Computed values

Compound & System & Functional & Remark & Binding energy of the loosest O atom [eV] & Volume that the loosest O atom takes up [Å³] & Change of the cell's net moment with one O atom removed [μB] \\
\hline
cubic Dy$_2$O$_3$ & element: O & SCAN & 4f moments left out & 7.09 & -1.4 & 0.00 \\